formula	symmetry	system	theory	remark	result
BaCuSF	P4/nmm	-	r2SCAN+D3(BJ)	-	hole effective mass (harmonic mean over directions) 1.036 m₀
HfZrS2Te2	-	sheet, +1.5% uniaxial strain in its plane, at right angles to a shortest lattice vector	CHGNet 0.3.0 (machine-learned potential)	-	strain energy 0.565 meV atom⁻¹; 2D uniaxial stress σ (positive in tension) 0.282 N/m
VTaNbN₃	P3m1, trigonal	-	DFT-PBEsol	-	electronic density of states near the Fermi level (within about 0.2 eV) 0.581 states/eV per atom
L12 Pt₃Al	-	under biaxial strain of +2% in the (111) plane	hybrid DFT (HSE06)	-	electronic density of states near the Fermi level (within about 0.2 eV) 0.487 states/eV per atom; average band velocity magnitude at EF 5.481 10⁵ m/s
Sc₈Mn₃SnN₂	Amm2, orthorhombic	-	hybrid DFT (HSE06)	doubtful: it includes the strain energy of another functional's geometry	enthalpy of formation -0.55 eV atom⁻¹
C₂HCl₅	Pnma, orthorhombic	uniaxial strain ∥ [001]: +0.8%	r2SCAN+D3(BJ)	-	me* 1.77 m₀
AgBC₄N₄	P4̄3m, cubic	ε = +1.6% along [001], all other strain components zero	DFT-PBEsol	-	me* 2.74 m₀
ordered Ga₀.₂Al₀.₈P₀.₄As₀.₆	I4̄m2, tetragonal	-	MACE-MPA-0 (machine-learned potential)	-	C44 51.92 GPa; ν_VRH 0.306; calculated Vickers hardness (empirical relation) 5.774 GPa; polycrystalline P-wave velocity 6.293 km/s; vt (polycrystal) 3.327 km/s; elastic-constant Debye temperature TD 393.2 K
In₃Ag₂Co₂Sb₃	P3m1, trigonal	ε = -3.6% along [11̄00], all other strain components zero	rev-vdW-DF2	-	electronic density of states near the Fermi level (within about 0.2 eV) 0.572 states/eV per atom; strain energy 8.832 meV atom⁻¹; uniaxial stress (+ tensile, − compressive) -3.917 GPa
TiNb₂Ru₄Al	R3̄m, rhombohedral	R3̄m-type order, 50% pairs of dissimilar atoms	hybrid DFT (HSE06)	-	calculated bandgap energy 0.00 eV
Eu₂In₆Cd	P3̄m1, trigonal	-	DFT (r2SCAN)	-	calculated bandgap energy 0.00 eV
ZrNbMn₄	F4̄3m, cubic	parallel spin configuration	DFT (r2SCAN)	-	total magnetic moment per atom 0.93 Bohr magnetons per atom